Simulation summary

AgCuO in Cmme, orthorhombic (under an applied pressure of 2.5 GPa) was studied in GW (G0W0@PBE) (remark: doubtful: the gap is so narrow that the bands may be crossed or inverted), where its calculated smallest direct gap equals 0.142 eV. Within DFT-PBE, ScIn3N4 in Cm is found to have a calculated smallest direct gap of 0.693 eV.